{"compound": "Ti2Ag4Ni2B", "space_group": "#139", "method": "PBEsol+SOC", "density of states within about 0.2 eV of the Fermi level [states/eV per atom]": 1.133, "largest spin moment on one atom [μB]": 1.074, "largest orbital moment on one atom, in size [μB]": 0.006}
{"compound": "HfTaAl2", "space_group": "#65", "system": "with the lattice vectors of TiTaAl2", "method": "PBEsol", "phonon-limited resistivity at 300 K [μΩ cm]": 15.9}
{"compound": "Sr3YO", "space_group": "#221", "method": "TM", "volume [Å³/atom]": 31.6}
{"compound": "Na2CuAsS4", "space_group": "#121", "method": "r²SCAN", "hole mass (harmonic mean over directions) [m_e]": 2.190}
{"compound": "Mg2CdZnSe3S", "space_group": "Cm", "method": "r²SCAN", "density [g/cm³]": 4.109, "mean distance to the nearest neighbour [Å]": 2.448, "lattice constant a [Å]": 8.299, "lattice constant b [Å]": 8.317, "lattice constant c [Å]": 7.114, "β of the conventional cell [°]": 125.4}
{"compound": "La3AlO", "space_group": "Pm-3m", "system": "+3.38% shear strain between [110] and [001]", "method": "HSE06", "density of states within about 0.2 eV of the Fermi level [states/eV per atom]": 0.395, "energy relative to the unstrained cell [meV/atom]": 3.474, "shear stress [GPa]": 1.313}
{"compound": "Hf2PbSiO8", "space_group": "#35", "method": "PBEsol", "bulk modulus [GPa]": 212}
{"compound": "RbNaPtC2", "space_group": "#156", "method": "PBEsol", "lowest optical phonon at the zone centre (negative if imaginary) [cm⁻¹]": 39.37}